Computed values

Formula, Space group, Theory, Result
CuCo₄Ti₅, P4/mmm, r2SCAN, μ_Cu -0.10 μ_B
BaMn2TiSi2O10, P21/m, r2SCAN+U, electric field gradient (EFG) Vzz at barium nuclei -9.67 ×10²¹ V/m²; asymmetry parameter of the electric field gradient at Ba 0.38; Ba quadrupolar coupling constant CQ (absolute value) 55.2 MHz; highest ν_NQR(Ba) 28.3 MHz; electric field gradient (EFG) Vzz at titanium nuclei 4.52 ×10²¹ V/m²; asymmetry parameter of the electric field gradient at Ti 0.22